With DFT-PBEsol, we obtain for monoclinic MnFe<sub>5</sub>Co (Cm) (ε<sub>biax</sub> = +1.5% in the (100) plane) a DOS near E<sub>F</sub> (about ±0.2 eV) of 0.970 states/eV per atom, a spin polarization near the Fermi level of 41.85 % and a largest local magnetic moment (spin contribution) of 2.433 μ_B.